Simulation summary

half-Heusler RuHfSb, crystal structure from r2SCAN by LAK + Boltzmann transport with a constant mean free path (remark: not checked against measurements) -> transverse orbital magnetoresistance Δρ/ρ (averaged over three axes, with field times mean free path at 100 T nm) 0.48 %, transverse orbital magnetoresistance Δρ/ρ (averaged over three axes, with field times mean free path at 1000 T nm) 20 %, longitudinal orbital magnetoresistance Δρ/ρ (averaged over three axes, with field times mean free path at 100 T nm) 0.35 %, longitudinal orbital magnetoresistance Δρ/ρ (averaged over three axes, with field times mean free path at 1000 T nm) 14 %
orthorhombic Ga5Zr3 in Cmcm, r²SCAN meta-GGA geometry, axes labelled c, a, b from longest to shortest by LAK + Boltzmann transport with a constant mean free path (remark: not checked against measurements) -> transverse orbital magnetoresistance Δρ/ρ (averaged over three axes, with field times mean free path at 100 T nm) 2.9 %, transverse orbital magnetoresistance Δρ/ρ (averaged over three axes, with field times mean free path at 1000 T nm) 58 %, longitudinal orbital magnetoresistance Δρ/ρ (averaged over three axes, with field times mean free path at 100 T nm) 1.3 %, longitudinal orbital magnetoresistance Δρ/ρ (averaged over three axes, with field times mean free path at 1000 T nm) 22 %
orthorhombic NiYGe in Pnma, r²SCAN meta-GGA geometry, axes labelled c, a, b from longest to shortest by HSE06 + Boltzmann transport with a constant mean free path (remark: not checked against measurements) -> transverse orbital magnetoresistance Δρ/ρ (averaged over three axes, with field times mean free path at 100 T nm) 2.0 %, transverse orbital magnetoresistance Δρ/ρ (averaged over three axes, with field times mean free path at 1000 T nm) 43 %, longitudinal orbital magnetoresistance Δρ/ρ (averaged over three axes, with field times mean free path at 100 T nm) 1.2 %, longitudinal orbital magnetoresistance Δρ/ρ (averaged over three axes, with field times mean free path at 1000 T nm) 22 %
C54-titanium disilicide, r²SCAN geometry, a < b < c setting by HSE06 + Boltzmann transport with a constant mean free path (remark: not checked against measurements) -> transverse orbital magnetoresistance Δρ/ρ (averaged over three axes, with field times mean free path at 100 T nm) 0.57 %, transverse orbital magnetoresistance Δρ/ρ (averaged over three axes, with field times mean free path at 1000 T nm) 24 %, longitudinal orbital magnetoresistance Δρ/ρ (averaged over three axes, with field times mean free path at 100 T nm) 0.24 %, longitudinal orbital magnetoresistance Δρ/ρ (averaged over three axes, with field times mean free path at 1000 T nm) 9.5 %
CsGa7 in R-3m, r2SCAN structure by PBEsol + Boltzmann transport with a constant mean free path (remark: not checked against measurements) -> transverse orbital magnetoresistance Δρ/ρ (averaged over three axes, with field times mean free path at 100 T nm) 2.5 %, transverse orbital magnetoresistance Δρ/ρ (averaged over three axes, with field times mean free path at 1000 T nm) 72 %, longitudinal orbital magnetoresistance Δρ/ρ (averaged over three axes, with field times mean free path at 100 T nm) 1.1 %, longitudinal orbital magnetoresistance Δρ/ρ (averaged over three axes, with field times mean free path at 1000 T nm) 23 %
Ca2Pd2Cd in Immm, r2SCAN structure, axes a < b < c by LAK + Boltzmann transport with a constant mean free path (remark: not checked against measurements) -> transverse orbital magnetoresistance Δρ/ρ (averaged over three axes, with field times mean free path at 100 T nm) 1.4 %, transverse orbital magnetoresistance Δρ/ρ (averaged over three axes, with field times mean free path at 1000 T nm) 33 %, longitudinal orbital magnetoresistance Δρ/ρ (averaged over three axes, with field times mean free path at 100 T nm) 0.69 %, longitudinal orbital magnetoresistance Δρ/ρ (averaged over three axes, with field times mean free path at 1000 T nm) 13 %
CrB-type strontium monogermanide in Cmcm, DFT-r2SCAN optimised structure, c_0 < a_0 < b_0 by r2SCAN + Boltzmann transport with a constant mean free path (remark: not checked against measurements) -> transverse orbital magnetoresistance Δρ/ρ (averaged over three axes, with field times mean free path at 100 T nm) 1.1 %, transverse orbital magnetoresistance Δρ/ρ (averaged over three axes, with field times mean free path at 1000 T nm) 52 %, longitudinal orbital magnetoresistance Δρ/ρ (averaged over three axes, with field times mean free path at 100 T nm) 0.30 %, longitudinal orbital magnetoresistance Δρ/ρ (averaged over three axes, with field times mean free path at 1000 T nm) 5.9 %
tetragonal InNi2La2 in P4/mbm, crystal structure from r2SCAN by r2SCAN + Boltzmann transport with a constant mean free path (remark: not checked against measurements) -> transverse orbital magnetoresistance Δρ/ρ (averaged over three axes, with field times mean free path at 100 T nm) 3.2 %, transverse orbital magnetoresistance Δρ/ρ (averaged over three axes, with field times mean free path at 1000 T nm) 65 %, longitudinal orbital magnetoresistance Δρ/ρ (averaged over three axes, with field times mean free path at 100 T nm) 1.7 %, longitudinal orbital magnetoresistance Δρ/ρ (averaged over three axes, with field times mean free path at 1000 T nm) 25 %
tetragonal Ni2LuGe2 in I4/mmm, crystal structure from r2SCAN by PBEsol + Boltzmann transport with a constant mean free path (remark: not checked against measurements) -> transverse orbital magnetoresistance Δρ/ρ (averaged over three axes, with field times mean free path at 100 T nm) 0.96 %, transverse orbital magnetoresistance Δρ/ρ (averaged over three axes, with field times mean free path at 1000 T nm) 22 %, longitudinal orbital magnetoresistance Δρ/ρ (averaged over three axes, with field times mean free path at 100 T nm) 0.49 %, longitudinal orbital magnetoresistance Δρ/ρ (averaged over three axes, with field times mean free path at 1000 T nm) 11 %
niobium indium carbide MAX phase, crystal structure from r2SCAN by PBEsol + Boltzmann transport with a constant mean free path (remark: not checked against measurements) -> transverse orbital magnetoresistance Δρ/ρ (averaged over three axes, with field times mean free path at 100 T nm) 1.0 %, transverse orbital magnetoresistance Δρ/ρ (averaged over three axes, with field times mean free path at 1000 T nm) 29 %, longitudinal orbital magnetoresistance Δρ/ρ (averaged over three axes, with field times mean free path at 100 T nm) 0.53 %, longitudinal orbital magnetoresistance Δρ/ρ (averaged over three axes, with field times mean free path at 1000 T nm) 13 %
rhombohedral thallium monosulfide in R-3m, crystal structure from r2SCAN by PBEsol + Boltzmann transport with a constant mean free path (remark: not checked against measurements; without dispersion, so weakly bound layers or chains may lie too far apart; it has a gap, or nearly one, in some functional, so may be no metal) -> transverse orbital magnetoresistance Δρ/ρ (averaged over three axes, with field times mean free path at 100 T nm) 1.9 %, transverse orbital magnetoresistance Δρ/ρ (averaged over three axes, with field times mean free path at 1000 T nm) 120 %, longitudinal orbital magnetoresistance Δρ/ρ (averaged over three axes, with field times mean free path at 100 T nm) 0.45 %, longitudinal orbital magnetoresistance Δρ/ρ (averaged over three axes, with field times mean free path at 1000 T nm) 11 %
tetragonal Ni2SrGe2 in I4/mmm, crystal structure from r2SCAN by LAK + Boltzmann transport with a constant mean free path (remark: not checked against measurements) -> transverse orbital magnetoresistance Δρ/ρ (averaged over three axes, with field times mean free path at 100 T nm) 1.3 %, transverse orbital magnetoresistance Δρ/ρ (averaged over three axes, with field times mean free path at 1000 T nm) 33 %, longitudinal orbital magnetoresistance Δρ/ρ (averaged over three axes, with field times mean free path at 100 T nm) 0.78 %, longitudinal orbital magnetoresistance Δρ/ρ (averaged over three axes, with field times mean free path at 1000 T nm) 14 %
tetragonal Cu6TlS4 in I4/mmm, crystal structure from r2SCAN by r2SCAN + SOC + Boltzmann transport with a constant mean free path (remark: not checked against measurements) -> transverse orbital magnetoresistance Δρ/ρ (averaged over three axes, with field times mean free path at 100 T nm) 2.5 %, transverse orbital magnetoresistance Δρ/ρ (averaged over three axes, with field times mean free path at 1000 T nm) 93 %, longitudinal orbital magnetoresistance Δρ/ρ (averaged over three axes, with field times mean free path at 100 T nm) 0.76 %, longitudinal orbital magnetoresistance Δρ/ρ (averaged over three axes, with field times mean free path at 1000 T nm) 22 %
hexagonal CuBaSb in P63/mmc, crystal structure from r2SCAN by LAK + Boltzmann transport with a constant mean free path (remark: not checked against measurements; without dispersion, so weakly bound layers or chains may lie too far apart; its Fermi surface is small, so slight doping could change this greatly; it has a gap, or nearly one, in some functional, so may be no metal) -> transverse orbital magnetoresistance Δρ/ρ (averaged over three axes, with field times mean free path at 100 T nm) 4.4 %, transverse orbital magnetoresistance Δρ/ρ (averaged over three axes, with field times mean free path at 1000 T nm) 280 %, longitudinal orbital magnetoresistance Δρ/ρ (averaged over three axes, with field times mean free path at 100 T nm) 0.13 %, longitudinal orbital magnetoresistance Δρ/ρ (averaged over three axes, with field times mean free path at 1000 T nm) 1.7 %
B2 CdAu, crystal structure from r2SCAN by HSE06 + Boltzmann transport with a constant mean free path (remark: not checked against measurements; the lattice has imaginary phonons at 295 K in one or more functionals) -> transverse orbital magnetoresistance Δρ/ρ (averaged over three axes, with field times mean free path at 100 T nm) 0.42 %, transverse orbital magnetoresistance Δρ/ρ (averaged over three axes, with field times mean free path at 1000 T nm) 17 %, longitudinal orbital magnetoresistance Δρ/ρ (averaged over three axes, with field times mean free path at 100 T nm) 0.17 %, longitudinal orbital magnetoresistance Δρ/ρ (averaged over three axes, with field times mean free path at 1000 T nm) 6.5 %
orthorhombic Ga3Pt5 in Cmmm, DFT-r2SCAN optimised structure, c_0 < a_0 < b_0 by LAK + Boltzmann transport with a constant mean free path (remark: not checked against measurements; the lattice has imaginary phonons at 295 K in one or more functionals) -> transverse orbital magnetoresistance Δρ/ρ (averaged over three axes, with field times mean free path at 100 T nm) 1.1 %, transverse orbital magnetoresistance Δρ/ρ (averaged over three axes, with field times mean free path at 1000 T nm) 30 %, longitudinal orbital magnetoresistance Δρ/ρ (averaged over three axes, with field times mean free path at 100 T nm) 0.65 %, longitudinal orbital magnetoresistance Δρ/ρ (averaged over three axes, with field times mean free path at 1000 T nm) 20 %
Li2RhIn in F-43m, r2SCAN structure by r2SCAN + SOC + Boltzmann transport with a constant mean free path (remark: not checked against measurements) -> transverse orbital magnetoresistance Δρ/ρ (averaged over three axes, with field times mean free path at 100 T nm) 0.54 %, transverse orbital magnetoresistance Δρ/ρ (averaged over three axes, with field times mean free path at 1000 T nm) 21 %, longitudinal orbital magnetoresistance Δρ/ρ (averaged over three axes, with field times mean free path at 100 T nm) 0.17 %, longitudinal orbital magnetoresistance Δρ/ρ (averaged over three axes, with field times mean free path at 1000 T nm) 5.0 %
hexagonal CaLi2, crystal structure from r2SCAN by LAK + Boltzmann transport with a constant mean free path (remark: not checked against measurements) -> transverse orbital magnetoresistance Δρ/ρ (averaged over three axes, with field times mean free path at 100 T nm) 7.4 %, transverse orbital magnetoresistance Δρ/ρ (averaged over three axes, with field times mean free path at 1000 T nm) 110 %, longitudinal orbital magnetoresistance Δρ/ρ (averaged over three axes, with field times mean free path at 100 T nm) 3.9 %, longitudinal orbital magnetoresistance Δρ/ρ (averaged over three axes, with field times mean free path at 1000 T nm) 44 %
tetragonal Ga4Ca in I4/mmm, crystal structure from r2SCAN by PBEsol + Boltzmann transport with a constant mean free path (remark: not checked against measurements) -> transverse orbital magnetoresistance Δρ/ρ (averaged over three axes, with field times mean free path at 100 T nm) 4.7 %, transverse orbital magnetoresistance Δρ/ρ (averaged over three axes, with field times mean free path at 1000 T nm) 81 %, longitudinal orbital magnetoresistance Δρ/ρ (averaged over three axes, with field times mean free path at 100 T nm) 2.4 %, longitudinal orbital magnetoresistance Δρ/ρ (averaged over three axes, with field times mean free path at 1000 T nm) 29 %
tetragonal PdBaGe3 in I4mm, crystal structure from r2SCAN by r2SCAN + SOC + Boltzmann transport with a constant mean free path (remark: not checked against measurements) -> transverse orbital magnetoresistance Δρ/ρ (averaged over three axes, with field times mean free path at 100 T nm) 1.4 %, transverse orbital magnetoresistance Δρ/ρ (averaged over three axes, with field times mean free path at 1000 T nm) 43 %, longitudinal orbital magnetoresistance Δρ/ρ (averaged over three axes, with field times mean free path at 100 T nm) 0.71 %, longitudinal orbital magnetoresistance Δρ/ρ (averaged over three axes, with field times mean free path at 1000 T nm) 15 %
tetragonal InNi2Y2 in P4/mbm, crystal structure from r2SCAN by HSE06 + Boltzmann transport with a constant mean free path (remark: not checked against measurements) -> transverse orbital magnetoresistance Δρ/ρ (averaged over three axes, with field times mean free path at 100 T nm) 3.6 %, transverse orbital magnetoresistance Δρ/ρ (averaged over three axes, with field times mean free path at 1000 T nm) 74 %, longitudinal orbital magnetoresistance Δρ/ρ (averaged over three axes, with field times mean free path at 100 T nm) 1.3 %, longitudinal orbital magnetoresistance Δρ/ρ (averaged over three axes, with field times mean free path at 1000 T nm) 13 %
rhombohedral Ir3ScSi7 in R-3c, crystal structure from r2SCAN by HSE06 + Boltzmann transport with a constant mean free path (remark: not checked against measurements; its Fermi surface is small, so slight doping could change this greatly) -> transverse orbital magnetoresistance Δρ/ρ (averaged over three axes, with field times mean free path at 100 T nm) 5.6 %, transverse orbital magnetoresistance Δρ/ρ (averaged over three axes, with field times mean free path at 1000 T nm) 360 %, longitudinal orbital magnetoresistance Δρ/ρ (averaged over three axes, with field times mean free path at 100 T nm) 0.64 %, longitudinal orbital magnetoresistance Δρ/ρ (averaged over three axes, with field times mean free path at 1000 T nm) 10 %
Zr2Ag in I4/mmm, r2SCAN structure by r2SCAN + Boltzmann transport with a constant mean free path (remark: not checked against measurements) -> transverse orbital magnetoresistance Δρ/ρ (averaged over three axes, with field times mean free path at 100 T nm) 0.86 %, transverse orbital magnetoresistance Δρ/ρ (averaged over three axes, with field times mean free path at 1000 T nm) 37 %, longitudinal orbital magnetoresistance Δρ/ρ (averaged over three axes, with field times mean free path at 100 T nm) 0.53 %, longitudinal orbital magnetoresistance Δρ/ρ (averaged over three axes, with field times mean free path at 1000 T nm) 17 %
orthorhombic Cd2Ca in Imma, r²SCAN geometry, a < b < c setting by LAK + Boltzmann transport with a constant mean free path (remark: not checked against measurements) -> transverse orbital magnetoresistance Δρ/ρ (averaged over three axes, with field times mean free path at 100 T nm) 3.3 %, transverse orbital magnetoresistance Δρ/ρ (averaged over three axes, with field times mean free path at 1000 T nm) 67 %, longitudinal orbital magnetoresistance Δρ/ρ (averaged over three axes, with field times mean free path at 100 T nm) 1.7 %, longitudinal orbital magnetoresistance Δρ/ρ (averaged over three axes, with field times mean free path at 1000 T nm) 29 %
tetragonal AlNi4Zr5 in P4/m, crystal structure from r2SCAN by r2SCAN + SOC + Boltzmann transport with a constant mean free path (remark: not checked against measurements) -> transverse orbital magnetoresistance Δρ/ρ (averaged over three axes, with field times mean free path at 100 T nm) 1.2 %, transverse orbital magnetoresistance Δρ/ρ (averaged over three axes, with field times mean free path at 1000 T nm) 39 %, longitudinal orbital magnetoresistance Δρ/ρ (averaged over three axes, with field times mean free path at 100 T nm) 0.61 %, longitudinal orbital magnetoresistance Δρ/ρ (averaged over three axes, with field times mean free path at 1000 T nm) 15 %
orthorhombic Cu2Sr2O5 in Pbam, DFT-r2SCAN optimised structure, c_0 < a_0 < b_0 by r2SCAN + SOC + Boltzmann transport with a constant mean free path (remark: not checked against measurements; it has a gap, or nearly one, in some functional, so may be no metal) -> transverse orbital magnetoresistance Δρ/ρ (averaged over three axes, with field times mean free path at 100 T nm) 2.0 %, transverse orbital magnetoresistance Δρ/ρ (averaged over three axes, with field times mean free path at 1000 T nm) 60 %, longitudinal orbital magnetoresistance Δρ/ρ (averaged over three axes, with field times mean free path at 100 T nm) 0.44 %, longitudinal orbital magnetoresistance Δρ/ρ (averaged over three axes, with field times mean free path at 1000 T nm) 8.3 %
La3InC in Pm-3m, r2SCAN structure by LAK + Boltzmann transport with a constant mean free path (remark: not checked against measurements) -> transverse orbital magnetoresistance Δρ/ρ (averaged over three axes, with field times mean free path at 100 T nm) 6.9 %, transverse orbital magnetoresistance Δρ/ρ (averaged over three axes, with field times mean free path at 1000 T nm) 120 %, longitudinal orbital magnetoresistance Δρ/ρ (averaged over three axes, with field times mean free path at 100 T nm) 3.8 %, longitudinal orbital magnetoresistance Δρ/ρ (averaged over three axes, with field times mean free path at 1000 T nm) 27 %
hexagonal SnZnLa in P63/mmc, crystal structure from r2SCAN by r2SCAN + Boltzmann transport with a constant mean free path (remark: not checked against measurements) -> transverse orbital magnetoresistance Δρ/ρ (averaged over three axes, with field times mean free path at 100 T nm) 1.4 %, transverse orbital magnetoresistance Δρ/ρ (averaged over three axes, with field times mean free path at 1000 T nm) 73 %, longitudinal orbital magnetoresistance Δρ/ρ (averaged over three axes, with field times mean free path at 100 T nm) 0.18 %, longitudinal orbital magnetoresistance Δρ/ρ (averaged over three axes, with field times mean free path at 1000 T nm) 6.7 %
Y3Au2 in P4/mbm, r2SCAN structure by HSE06 + Boltzmann transport with a constant mean free path (remark: not checked against measurements) -> transverse orbital magnetoresistance Δρ/ρ (averaged over three axes, with field times mean free path at 100 T nm) 3.7 %, transverse orbital magnetoresistance Δρ/ρ (averaged over three axes, with field times mean free path at 1000 T nm) 70 %, longitudinal orbital magnetoresistance Δρ/ρ (averaged over three axes, with field times mean free path at 100 T nm) 1.8 %, longitudinal orbital magnetoresistance Δρ/ρ (averaged over three axes, with field times mean free path at 1000 T nm) 36 %
filled skutterudite LaOs4P12 in Im-3, r2SCAN structure by r2SCAN + SOC + Boltzmann transport with a constant mean free path (remark: not checked against measurements) -> transverse orbital magnetoresistance Δρ/ρ (averaged over three axes, with field times mean free path at 100 T nm) 0.81 %, transverse orbital magnetoresistance Δρ/ρ (averaged over three axes, with field times mean free path at 1000 T nm) 31 %, longitudinal orbital magnetoresistance Δρ/ρ (averaged over three axes, with field times mean free path at 100 T nm) 0.55 %, longitudinal orbital magnetoresistance Δρ/ρ (averaged over three axes, with field times mean free path at 1000 T nm) 22 %
B2 LuIr in Pm-3m, r2SCAN structure by LAK + Boltzmann transport with a constant mean free path (remark: not checked against measurements) -> transverse orbital magnetoresistance Δρ/ρ (averaged over three axes, with field times mean free path at 100 T nm) 5.7 %, transverse orbital magnetoresistance Δρ/ρ (averaged over three axes, with field times mean free path at 1000 T nm) 100 %, longitudinal orbital magnetoresistance Δρ/ρ (averaged over three axes, with field times mean free path at 100 T nm) 0.38 %, longitudinal orbital magnetoresistance Δρ/ρ (averaged over three axes, with field times mean free path at 1000 T nm) 2.2 %
tetragonal Co2CaSi2 in I4/mmm, crystal structure from r2SCAN by r2SCAN + Boltzmann transport with a constant mean free path (remark: not checked against measurements) -> transverse orbital magnetoresistance Δρ/ρ (averaged over three axes, with field times mean free path at 100 T nm) 0.41 %, transverse orbital magnetoresistance Δρ/ρ (averaged over three axes, with field times mean free path at 1000 T nm) 13 %, longitudinal orbital magnetoresistance Δρ/ρ (averaged over three axes, with field times mean free path at 100 T nm) 0.12 %, longitudinal orbital magnetoresistance Δρ/ρ (averaged over three axes, with field times mean free path at 1000 T nm) 5.6 %